Calculated properties

formula & system & theory & remark & result \\
\hline
ligand exchange [Hg(H$_{2}$O)$_{6}$]²⁺ + C$_{6}$H$_{4}$N$_{3}$⁻ ⇄ [Hg(C$_{6}$H$_{5}$N$_{3}$)(OH)(H$_{2}$O)]⁺ + 4 H$_{2}$O in aqueous medium & ligand, in any protonation state: benzotriazole & r2SCAN-D4/SMD//B3LYP-D4 with 12 explicit outer waters & the same calculation in ωB97M-V/SMD missed its lab check; the method's mean absolute error on like measurements is 1.9 log units & log K for binding at 25 °C 9.4 \\
aqueous reaction of [Cu(C$_{3}$H$_{4}$N$_{2}$)(H$_{2}$O)$_{2}$]⁺ with C$_{3}$H$_{4}$N$_{2}$ to form [Cu(C$_{3}$H$_{4}$N$_{2}$)$_{2}$]⁺ and 2 H$_{2}$O & ligand, in any protonation state: imidazole & PBE0-D3(BJ)/SMD//B3LYP-D4 with no outer waters & the same calculation in ωB97M-V/SMD missed its lab check; the method's mean absolute error on like measurements is 8.8 log units & log K for binding at 25 °C 8.4 \\
displacement of one H$_{2}$O from [Ru(CH$_{3}$N$_{5}$)(OH)(H$_{2}$O)$_{4}$]²⁺(aq) by CH$_{2}$N$_{5}$⁻(aq) to form [Ru(CH$_{3}$N$_{5}$)$_{2}$(OH)$_{2}$(H$_{2}$O)$_{2}$]⁺(aq) & ligand, in any protonation state: 5-aminotetrazolate & r2SCAN-D4/SMD//B3LYP-D4 with no outer waters & the same calculation in ωB97M-V/SMD missed its lab check; the method's mean absolute error on like measurements is 8.8 log units & log K for binding at 25 °C 18.0 \\
formation of the neutral complex [Ni(C$_{5}$H$_{7}$NO$_{4}$)(H$_{2}$O)$_{3}$] from [Ni(H$_{2}$O)$_{6}$]²⁺ and C$_{5}$H$_{7}$NO$_{4}$²⁻ with release of 3 H$_{2}$O in aqueous solution & ligand, in any protonation state: L-glutamate & r2SCAN-D4/SMD//B3LYP-D4 with 12 explicit outer waters & the same calculation in ωB97M-V/SMD missed its lab check; the method's mean absolute error on like measurements is 1.9 log units & log K for binding at 25 °C 10.3 \\
ligand exchange [Ni(H$_{2}$O)$_{6}$]²⁺ + C$_{3}$H$_{6}$NO$_{3}$⁻ ⇄ [Ni(C$_{3}$H$_{6}$NO$_{3}$)(H$_{2}$O)$_{4}$]⁺ + 2 H$_{2}$O in aqueous medium & ligand, in any protonation state: L-serinate & r2SCAN-D4/SMD//B3LYP-D4 with no outer waters & the same calculation in ωB97M-V/SMD missed its lab check; the method's mean absolute error on like measurements is 8.8 log units & log K for binding at 25 °C 15.1 \\
the aqueous equilibrium [Pb(H2O)6]²⁺ + C6H4O2²⁻ ⇌ [Pb(C6H4O2)(H2O)2] + 4 H2O & ligand, in any protonation state: catecholate & LC-ωPBE-D3(BJ)/SMD//B3LYP-D4 with no outer waters & the same calculation in ωB97M-V/SMD missed its lab check; the method's mean absolute error on like measurements is 8.8 log units & log K for binding at 25 °C 32.4 \\
[In(H$_{2}$O)$_{6}$]³⁺ + NCS⁻ ⇌ [In(NCS)(H$_{2}$O)$_{5}$]²⁺ + H$_{2}$O in water & ligand, in any protonation state: thiocyanate & ωB97M-V/C-PCM//B3LYP-D4 with no outer waters & the same calculation in ωB97M-V/SMD missed its lab check & log K for binding at 25 °C 12.1 \\
aqueous ligand substitution [CoF$_{3}$(H$_{2}$O)$_{3}$]⁻ + F⁻ → [CoF$_{4}$(H$_{2}$O)$_{2}$]²⁻ + H$_{2}$O & - & PBE0-D3(BJ)/SMD//B3LYP-D4 with 12 explicit outer waters & the same calculation in ωB97M-V/SMD missed its lab check; the method's mean absolute error on like measurements is 2.2 log units & log K for binding at 25 °C -7.2 \\
binding of F⁻ to [ZrF$_{2}$(H$_{2}$O)$_{6}$]²⁺ in aqueous solution to form [ZrF$_{3}$(H$_{2}$O)$_{5}$]⁺ and H$_{2}$O & - & ωB97M-V/SMD//B3LYP-D4 with no outer waters & this method missed its lab check; the method's mean absolute error on like measurements is 8.1 log units & log K for binding at 25 °C 21.5; standard-state reaction Gibbs free energy (25 °C) -122.8 kJ mol⁻¹ \\
aqueous equilibrium [Hf(H2O)8]⁴⁺ + Cl⁻ ⇌ [HfCl(H2O)7]³⁺ + H2O & - & PBE0-D3(BJ)/SMD//B3LYP-D4 with no outer waters & the same calculation in ωB97M-V/SMD missed its lab check; the method's mean absolute error on like measurements is 8.8 log units & log K for binding at 25 °C 9.0 \\
the aqueous equilibrium [FeF(H2O)5]²⁺ + F⁻ ⇌ [FeF2(H2O)4]⁺ + H2O & - & PBE0-D3(BJ)/SMD//B3LYP-D4 with 12 explicit outer waters & the same calculation in ωB97M-V/SMD missed its lab check; the method's mean absolute error on like measurements is 2.2 log units & log K for binding at 25 °C 5.9 \\
aqueous-phase ligand exchange equilibrium [Ga(H$_{2}$O)$_{6}$]³⁺ + C$_{7}$H$_{6}$N$_{2}$ ⇄ [Ga(C$_{7}$H$_{6}$N$_{2}$)(H$_{2}$O)$_{5}$]³⁺ + H$_{2}$O & ligand, in any protonation state: benzimidazole & r2SCAN-D4/SMD//B3LYP-D4 with 12 explicit outer waters & the same calculation in ωB97M-V/SMD missed its lab check; the method's mean absolute error on like measurements is 1.9 log units & log K for binding at 25 °C 2.3 \\
ligand exchange [Ba(H$_{2}$O)$_{9}$]²⁺ + C$_{5}$H$_{7}$O$_{2}$⁻ ⇄ [Ba(C$_{5}$H$_{7}$O$_{2}$)(H$_{2}$O)$_{7}$]⁺ + 2 H$_{2}$O in aqueous medium & ligand, in any protonation state: acetylacetonate & LC-ωPBE-D3(BJ)/SMD//B3LYP-D4 with no outer waters & the same calculation in ωB97M-V/SMD missed its lab check; the method's mean absolute error on like measurements is 8.8 log units & log K for binding at 25 °C 5.8 \\
aqueous-phase ligand exchange equilibrium [Ga(H$_{2}$O)$_{6}$]³⁺ + C$_{3}$H$_{4}$N$_{2}$ ⇄ [Ga(C$_{3}$H$_{4}$N$_{2}$)(H$_{2}$O)$_{5}$]³⁺ + H$_{2}$O & ligand, in any protonation state: imidazole & ωB97M-V/SMD//B3LYP-D4 with no outer waters & this method missed its lab check; the method's mean absolute error on like measurements is 8.1 log units & log K for binding at 25 °C 6.3; standard-state reaction Gibbs free energy (25 °C) -36.1 kJ mol⁻¹ \\
formation of the neutral complex [Mg(C$_{6}$H$_{4}$O$_{2}$)(H$_{2}$O)$_{4}$] from [Mg(H$_{2}$O)$_{6}$]²⁺ and C$_{6}$H$_{4}$O$_{2}$²⁻ with release of 2 H$_{2}$O in aqueous solution & ligand, in any protonation state: catecholate & PBE0-D3(BJ)/SMD//B3LYP-D4 with no outer waters & the same calculation in ωB97M-V/SMD missed its lab check; the method's mean absolute error on like measurements is 8.8 log units & log K for binding at 25 °C 19.9 \\
ligand exchange [Zn(H$_{2}$O)$_{6}$]²⁺ + C$_{2}$H$_{4}$NO$_{2}$⁻ ⇄ [Zn(C$_{2}$H$_{4}$NO$_{2}$)(H$_{2}$O)$_{4}$]⁺ + 2 H$_{2}$O in aqueous medium & ligand, in any protonation state: glycinate & r2SCAN-D4/SMD//B3LYP-D4 with 12 explicit outer waters & the same calculation in ωB97M-V/SMD missed its lab check; the method's mean absolute error on like measurements is 1.9 log units & log K for binding at 25 °C 7.3 \\